DFT results

- CsLuCdTe3 (Cmcm): optB88-vdW hole mass (harmonic mean over directions) 0.340 m_e